{"compound": "CaLa₂Te₃", "system": "(10-10) thin film, roughly 12 Å in thickness, a {211} face of the cubic parent, outermost lanthanum substituted with lutetium", "method": "GGA-PBEsol", "work function [eV]": 3.8}
{"compound": "Zr3TaN2", "space_group": "Cmcm", "system": "(010) surface, 11.0 Å film", "method": "HSE", "work function [eV]": 3.6}
{"compound": "CaPt₂GeSi(100) surface", "space_group": "P4/nmm, tetragonal", "system": "film thickness 6.4 Å", "method": "vdW-DF3-opt2", "work function [eV]": 4.3}
{"compound": "NiAs-type CoSb(11-20) surface", "system": "film thickness 5.7 Å", "method": "HISS", "remark": "doubtful", "work function [eV]": 4.9}